DFT results

At the r2SCAN+rVV10 level, SrPdPtBi$_2$(001) surface (No. 11) (outermost layer Pd, subsurface Bi and, on the other side, outermost layer Sr, subsurface Bi) shows a surface energy γ̄ (mean of top and bottom surfaces) of 0.96 J/m2 and an isotropic part of the mean tensile surface stress of 0.1 N/m. At the r2SCAN with HSE06 band edges level, the $\mathrm{V_{N}}$ defect in sinoite (Si$_2$ON$_2$) (optimal growth conditions for forming the defect) (remark: further charges may be stable) shows a defect formation energy E^f for a mid-gap Fermi level of 3.59 eV. According to r2SCAN with HSE06 band edges, the $\mathrm{N_{O}}$ defect in SrZnO$_2$ (No. 62) (4c position, (x, y, z) = (0.26, 0.25, 0.46)) has a PL band width W(300 K) for hole capture by the -1 state of 0.52 eV. At the r2SCAN+rVV10 level, CrMoTe$_4$ (No. 1) shows an energy per unit area required to peel a layer from the bulk of 22.2 meV/Å², an exfoliation energy of 89 meV per atom, a Fermi-level DOS of the isolated layer of 0.22 per eV per atom, a monolayer work function of 5.10 eV and a M$_{tot}$ (monolayer) of 0.05 μB per formula unit. At the r2SCAN with HSE06 band edges level, the $\mathrm{V_{Sn}}$ defect in Ag$_3$Sn$_2$Ge$_3$P$_6$ (No. 217) (remark: further charges may be stable) shows a (0/1−) CTL above the VBM of 0.02 eV, a (0/1−) CTL below the CBM of 0.48 eV, a (1−/2−) CTL above the VBM of 0.09 eV and a (1−/2−) CTL below the CBM of 0.41 eV. According to r2SCAN+U, BaNi$_2$V$_2$O$_8$(01$\bar{1}$5) surface (No. 148) (outermost layer O, subsurface 2 O) has a m$_{loc}$ of the uppermost Ni sites of 1.60 μB. According to HSE, LiSbF$_6$(01$\bar{1}$2) surface (No. 148) (outermost layer F, subsurface 2 F, from the bulk band edges) has an EA of 4.67 eV. At the HSE level, F on O's site next to Si on Hf's site in HfZrO4 (Pc) (an ordered alloy) (remark: some electrons of F_O–Si_Hf(-2) may be the host's own) shows a (1−/2−) CTL above the VBM of 5.10 eV and a (1−/2−) CTL below the CBM of 0.48 eV. According to HSE, the $\mathrm{V_{Zn}}$-$\mathrm{H_{i}}$ associate in InGaZnO$_4$ (No. 10) (alloy in an ordered configuration) (remark: the host may rearrange around v_Zn–H_i(+2); a lower state of v_Zn–H_i(+2) may be missing) has a magnetic moment (q = +2) of 1 μB. According to r²SCAN, LaCr$_2$Si$_2$C(001) surface (No. 123) (outermost layer half a layer of La, subsurface Si) has an E$_{surf}$ of 1.48 J/m2. At the r2SCAN+rVV10 level, CsAgO(001) surface (No. 139) (outermost layer CsAgO, subsurface CsAgO) shows a vertical relaxation of surface cesium (negative towards the centre of the slab) of 0.01 Å, a vertical relaxation of surface silver (negative towards the centre of the slab) of -0.07 Å and a vertical relaxation of surface oxygen (negative towards the centre of the slab) of -0.10 Å. According to r2SCAN with HSE06 band edges, the $\mathrm{O_{P}}$ defect in Ca$_4$GeP$_4$ (No. 137) (optimal growth conditions for forming the defect) has a defect formation energy E^f for a mid-gap Fermi level of 1.47 eV.